GGA-PBE predicts that a nanosheet of Bi2S3 (fixed Bi2Se3 cell) has an E_vac − E_CBM of 5.72 eV. GGA-PBE predicts that a nanosheet of WMoSe3Te (uniaxial strain of +1.5% in the sheet plane, transverse to the shortest primitive vector, no Poisson relaxation) (remark: doubtful) has an E_vac − E_CBM of 4.08 eV. revPBE predicts that a nanosheet of SnSb2S2Te2 (remark: doubtful) has an E_vac − E_CBM of 4.14 eV. r²SCAN predicts that a nanosheet of MoSeTe (remark: doubtful) has an E_vac − E_CBM of 3.63 eV. HSE gives a nanosheet of GeSe (uniaxial strain of +2% in the sheet plane, transverse to the shortest primitive vector, no Poisson relaxation) an E_vac − E_CBM of 3.16 eV. r²SCAN predicts that a sheet of Hf2Te3S3 (+2% biaxial strain in its plane) (remark: doubtful) has an E_vac − E_CBM of 4.50 eV. GGA-PBE gives a nanosheet of HfSSe an E_vac − E_CBM of 5.08 eV. GGA-PBE gives a sheet of VS2 (+1% biaxial strain in its plane) an E_vac − E_CBM of 5.88 eV. RPBE predicts that a nanosheet of CoCl2 has an E_vac − E_CBM of 5.75 eV. GGA-PBE gives a nanosheet of HfZrS4 (uniaxial strain ε_yy = +2%, y in-plane and ⊥ shortest lattice vector) an E_vac − E_CBM of 5.21 eV. r²SCAN predicts that a sheet of GaInSe3 has an E_vac − E_CBM of 5.85 eV. rev-vdW-DF2 gives a sheet of Ge2SeTe (-2% uniaxial strain in its plane, at right angles to a shortest lattice vector) an E_vac − E_CBM of 3.92 eV. GGA-PBE gives a nanosheet of GeSb2Te4 (remark: doubtful) an E_vac − E_CBM of 4.25 eV. HSE03 predicts that a sheet of InTe (+1% biaxial strain in its plane) has an E_vac − E_CBM of 4.05 eV. PBE+D3(BJ) gives a sheet of Ga2SeS (remark: doubtful) an E_vac − E_CBM of 3.69 eV. HSE06@PBE gives a nanosheet of As2Te3 an E_vac − E_CBM of 4.04 eV. HSE03 gives a nanosheet of PtSe2 an E_vac − E_CBM of 4.27 eV. GGA-PBEsol gives a nanosheet of SnYSbTe4 (fixed SnBiSbTe4 cell) (remark: doubtful) an E_vac − E_CBM of 5.23 eV. GGA-PBEsol gives a nanosheet of In2GaSe2S an E_vac − E_CBM of 4.46 eV. DFT-LDA predicts that a nanosheet of TlGaS2 (remark: doubtful) has an E_vac − E_CBM of 5.44 eV. HSE06@PBE gives a nanosheet of WMo3SSe7 (biaxial in-plane strain ε = +1%) (remark: doubtful) an E_vac − E_CBM of 3.73 eV. HSE predicts that a sheet of Hf3SnS8 has an E_vac − E_CBM of 6.11 eV. GGA-PBEsol gives a nanosheet of AlS an E_vac − E_CBM of 4.16 eV. PBEsol+SOC gives a nanosheet of ScSbSe3 (remark: doubtful) an E_vac − E_CBM of 4.06 eV. HSE predicts that a nanosheet of HfSe2 has an E_vac − E_CBM of 4.81 eV. DFT-LDA gives a nanosheet of BiSbSe2Te an E_vac − E_CBM of 5.03 eV. r²SCAN predicts that a nanosheet of WMoO6 (remark: doubtful) has an E_vac − E_CBM of 6.87 eV. GGA-PBEsol gives a nanosheet of WSe2 an E_vac − E_CBM of 3.49 eV. RPBE gives a nanosheet of Pt3SSe5 (remark: doubtful) an E_vac − E_CBM of 4.36 eV. PW91 gives a sheet of H2MnO2 (+2% biaxial strain in its plane) an E_vac − E_CBM of 1.25 eV. GGA-PBE gives a nanosheet of GaS an E_vac − E_CBM of 3.82 eV. HSE gives a sheet of WSeTe (+1% uniaxial strain in its plane, at right angles to a shortest lattice vector) an E_vac − E_CBM of 3.23 eV.